Computed values

According to r2SCAN+rVV10, a freestanding Hf0.5Zr0.5O2 membrane with (001) faces and 8 cation layers, derived from the polar oIII polymorph (Pca2_1) (adsorbate-free, polar axis c, Hf and Zr ordered in alternate layers, +/− faces defined by the as-cleaved polarization) (remark: not checked against measurements; the film left that phase as it relaxed, and what it became depends on the search) has an excess normal force per unit width per face along the 5.04 Å cell edge (positive in tension) of -1.30 N/m, a half the slab's total excess 2D stress perpendicular to the 5.04 Å lattice vector (tensile positive) of 6.83 N/m and a magnitude of the excess shear stress per face along the 5.04 Å cell edge of 4.02 N/m.
At the r2SCAN+rVV10 level, a slab model of the tetragonal HfO2 (001) surface (P42/nmc, free-standing, 2 cation layers) (indexed in a 3.6 × 3.6 × 5.2 Å basis, double-sided H2O adsorption, 2 per side per 25 Å² cell) (remark: not checked against measurements; the film left that phase as it relaxed, and what it became depends on the search) shows an excess normal force per unit width per face along the 5.04 Å cell edge (positive in tension) of -3.08 N/m, a half the slab's total excess 2D stress perpendicular to the 5.04 Å lattice vector (tensile positive) of -1.52 N/m and a magnitude of the excess shear stress per face along the 5.04 Å cell edge of 0.01 N/m.